Computed values

Q: What does r²SCAN give for zinc-blende CdSe (F-43m) (remark: without LO-TO splitting)?
A: The highest zone-center phonon frequency is 164 cm⁻¹.
Measurements on it find a zone-centre TO phonon of 169 cm⁻¹ (zincblende, 300 K).

Q: What does r²SCAN give for Ga2AlAs3 (P3m1) (+3.6% biaxial strain in the (0001) plane, other dimensions held)?
A: The energy relative to the unstrained cell is 31.58 meV/atom and the mean in-plane stress, positive in tension is 5.669 GPa.

Q: What does PET-MAD-S 1.6 (machine-learned potential) give for β-MgAgSb (P4/nmm)?
A: The formation energy is -0.25 eV per atom.

Task: estimate the GGA-PBEsol result for WAg$_{2}$Cu (P4/mmm, tetragonal).
Answer: shear modulus (Hill average) 55.36 GPa, Young's modulus (Hill average) 150.4 GPa, elastic constant C11 321.1 GPa, elastic constant C12 101.4 GPa, elastic constant C13 141.3 GPa and elastic constant C33 208.2 GPa

Task: estimate the r²SCAN result for LiIrBi$_{2}$O$_{6}$ (R3, rhombohedral) (-3.6% equibiaxial strain in (11$\bar{2}$0)) (remark: without LO-TO splitting).
Answer: highest zone-center phonon frequency 652 cm⁻¹

Task: estimate the optB86b-vdW result for ordered SrS$_{0.25}$Se$_{0.75}$ (R$\bar{3}$m, rhombohedral) (remark: doubtful: it includes the strain energy of another functional's geometry).
Answer: formation energy -2.20 eV per atom

Q: What does r²SCAN give for Ta$_{2}$WTiC$_{4}$ (Cmmm, orthorhombic)?
A: The volume is 10.7 Å³ per atom.

Task: estimate the HSE result for WAlO4 (C2/m).
Answer: calculated smallest direct gap 2.395 eV

Task: estimate the GGA-PBEsol result for MgZn2SSe2 (Imm2) (remark: without LO-TO splitting).
Answer: highest zone-center phonon frequency 344 cm⁻¹

Task: estimate the PET-OMat-S (machine-learned potential) result for YScZnAg (F-43m).
Answer: volume 21.7 Å³ per atom

Q: What does r²SCAN give for cadmium nitride (Cd$_{3}$N$_{2}$) (C2/m, monoclinic) (remark: without LO-TO splitting)?
A: The highest zone-center phonon frequency is 486 cm⁻¹.

Q: What does GGA-PBEsol give for ScInCO (R$\bar{3}$m, rhombohedral) (remark: without LO-TO splitting)?
A: The highest zone-center phonon frequency is 572 cm⁻¹.